According to rev-vdW-DF2, adsorbed Al(CH3)3 on Al-terminated NiAl(100) (remark: some starts fell apart, so it may be short-lived) has a closest Al(ads)–Ni(surf) contact of 2.56 angstrom, a shortest bond between an Al atom of the adsorbate and an Al atom of the surface of 2.65 angstrom, a closest C(ads)–Al(surf) contact of 2.16 angstrom and a maximum Al-C bond length within the adsorbate of 2.20 angstrom.